Formula & Symmetry & Method & Atomic volume [A^3/atom] \\
\hline
ScWO5 & C2/c & r2SCAN+U & 16.3 \\